First-principles data

With DFT-r2SCAN, we obtain for tetragonal Ru<sub>5</sub>NiV<sub>4</sub> (P4/mmm) a volume-normalized absorption cross section of a small nanosphere in water (400–700 nm) of 6.5 μm²/μm³ and a volume-normalized absorption cross section of a small nanosphere in water (700–1350 nm) of 3.0 μm²/μm³. Calculations on Nb2SeS3 (R-3m) with r2SCAN+rVV10 yield a volume-normalized absorption cross section of a small nanosphere in water (400–700 nm) of 21 μm²/μm³ and a volume-normalized absorption cross section of a small nanosphere in water (700–1350 nm) of 7.5 μm²/μm³. Calculations on orthorhombic Pd<sub>4</sub>RhY (Cmmm) with DFT-r2SCAN yield a volume-normalized absorption cross section of a small nanosphere in water (400–700 nm) of 16 μm²/μm³ and a volume-normalized absorption cross section of a small nanosphere in water (700–1350 nm) of 4.1 μm²/μm³. Calculations on tetragonal Mo<sub>4</sub>SiB (P4/mcc) with DFT-r2SCAN yield a volume-normalized absorption cross section of a small nanosphere in water (400–700 nm) of 11 μm²/μm³ and a volume-normalized absorption cross section of a small nanosphere in water (700–1350 nm) of 4.3 μm²/μm³. With DFT-r2SCAN, we obtain for monoclinic NbHf<sub>2</sub>Mg<sub>3</sub>N<sub>6</sub> (C2/m) a volume-normalized absorption cross section of a small nanosphere in water (400–700 nm) of 2.4 μm²/μm³ and a volume-normalized absorption cross section of a small nanosphere in water (700–1350 nm) of 12 μm²/μm³. Calculations on tetragonal In<sub>2</sub>Rh<sub>4</sub>Mg<sub>2</sub>B (I4/mmm) with DFT-r2SCAN yield a volume-normalized absorption cross section of a small nanosphere in water (400–700 nm) of 20 μm²/μm³ and a volume-normalized absorption cross section of a small nanosphere in water (700–1350 nm) of 5.7 μm²/μm³. With DFT-r2SCAN, we obtain for rhombohedral Al<sub>7</sub>Pd<sub>2</sub>Y<sub>2</sub>La (R-3m) a volume-normalized absorption cross section of a small nanosphere in water (400–700 nm) of 14 μm²/μm³ and a volume-normalized absorption cross section of a small nanosphere in water (700–1350 nm) of 6.9 μm²/μm³. With DFT-r2SCAN, we obtain for Sr2CuAg4Al5 (Amm2) a volume-normalized absorption cross section of a small nanosphere in water (400–700 nm) of 15 μm²/μm³ and a volume-normalized absorption cross section of a small nanosphere in water (700–1350 nm) of 5.2 μm²/μm³. With DFT-r2SCAN, we obtain for MgTiNiIr (F-43m) a volume-normalized absorption cross section of a small nanosphere in water (400–700 nm) of 12 μm²/μm³ and a volume-normalized absorption cross section of a small nanosphere in water (700–1350 nm) of 6.1 μm²/μm³. With DFT-r2SCAN, we obtain for orthorhombic IrRuLa<sub>4</sub> (Cmmm) a volume-normalized absorption cross section of a small nanosphere in water (400–700 nm) of 17 μm²/μm³ and a volume-normalized absorption cross section of a small nanosphere in water (700–1350 nm) of 4.0 μm²/μm³. Calculations on tetragonal Al<sub>4</sub>Ru<sub>5</sub>Hf (P4/mmm) with DFT-r2SCAN yield a volume-normalized absorption cross section of a small nanosphere in water (400–700 nm) of 16 μm²/μm³ and a volume-normalized absorption cross section of a small nanosphere in water (700–1350 nm) of 10 μm²/μm³. With r2SCAN+rVV10, we obtain for monoclinic Sn<sub>5</sub>TeSe<sub>4</sub> (C2/m) a volume-normalized absorption cross section of a small nanosphere in water (400–700 nm) of 8.5 μm²/μm³ and a volume-normalized absorption cross section of a small nanosphere in water (700–1350 nm) of 1.9 μm²/μm³. Calculations on tetragonal CrV<sub>7</sub> (I4/mmm) with DFT-r2SCAN yield a volume-normalized absorption cross section of a small nanosphere in water (400–700 nm) of 10 μm²/μm³ and a volume-normalized absorption cross section of a small nanosphere in water (700–1350 nm) of 5.9 μm²/μm³. With DFT-r2SCAN, we obtain for hexagonal RhSc<sub>2</sub>Si<sub>3</sub> (P6<sub>3</sub>/mmc) a volume-normalized absorption cross section of a small nanosphere in water (400–700 nm) of 13 μm²/μm³ and a volume-normalized absorption cross section of a small nanosphere in water (700–1350 nm) of 4.5 μm²/μm³. Calculations on orthorhombic Pt<sub>9</sub>Na<sub>3</sub>B<sub>5</sub> (Cmcm) with DFT-r2SCAN yield a volume-normalized absorption cross section of a small nanosphere in water (400–700 nm) of 18 μm²/μm³ and a volume-normalized absorption cross section of a small nanosphere in water (700–1350 nm) of 4.9 μm²/μm³. Calculations on tetragonal AuAg<sub>2</sub>Sc (I-4m2) with DFT-r2SCAN yield a volume-normalized absorption cross section of a small nanosphere in water (400–700 nm) of 22 μm²/μm³ and a volume-normalized absorption cross section of a small nanosphere in water (700–1350 nm) of 6.4 μm²/μm³. With r2SCAN+U, we obtain for orthorhombic PtCuO<sub>2</sub> (Pmmm) a volume-normalized absorption cross section of a small nanosphere in water (400–700 nm) of 28 μm²/μm³ and a volume-normalized absorption cross section of a small nanosphere in water (700–1350 nm) of 4.4 μm²/μm³. With DFT-r2SCAN, we obtain for orthorhombic Ir<sub>2</sub>Mg<sub>5</sub>La (Immm) a volume-normalized absorption cross section of a small nanosphere in water (400–700 nm) of 21 μm²/μm³ and a volume-normalized absorption cross section of a small nanosphere in water (700–1350 nm) of 4.7 μm²/μm³. With DFT-r2SCAN, we obtain for monoclinic Ga<sub>3</sub>InPt (P2<sub>1</sub>/m) a volume-normalized absorption cross section of a small nanosphere in water (400–700 nm) of 9.3 μm²/μm³ and a volume-normalized absorption cross section of a small nanosphere in water (700–1350 nm) of 2.6 μm²/μm³. With DFT-r2SCAN, we obtain for YSc3Hf2N6 (C2/m) a volume-normalized absorption cross section of a small nanosphere in water (400–700 nm) of 16 μm²/μm³ and a volume-normalized absorption cross section of a small nanosphere in water (700–1350 nm) of 29 μm²/μm³. Calculations on monoclinic Sn<sub>2</sub>PdSr<sub>2</sub> (C2/m) with DFT-r2SCAN yield a volume-normalized absorption cross section of a small nanosphere in water (400–700 nm) of 21 μm²/μm³ and a volume-normalized absorption cross section of a small nanosphere in water (700–1350 nm) of 8.5 μm²/μm³. Calculations on monoclinic Cu<sub>8</sub>Rb<sub>3</sub>S<sub>6</sub> (C2/m) with DFT-r2SCAN yield a volume-normalized absorption cross section of a small nanosphere in water (400–700 nm) of 5.7 μm²/μm³ and a volume-normalized absorption cross section of a small nanosphere in water (700–1350 nm) of 2.6 μm²/μm³. With DFT-r2SCAN, we obtain for orthorhombic Ta<sub>2</sub>TiC<sub>3</sub> (Immm) a volume-normalized absorption cross section of a small nanosphere in water (400–700 nm) of 18 μm²/μm³ and a volume-normalized absorption cross section of a small nanosphere in water (700–1350 nm) of 8.7 μm²/μm³. Calculations on Y6P2TeS3 (C2/m) with DFT-r2SCAN yield a volume-normalized absorption cross section of a small nanosphere in water (400–700 nm) of 22 μm²/μm³ and a volume-normalized absorption cross section of a small nanosphere in water (700–1350 nm) of 19 μm²/μm³.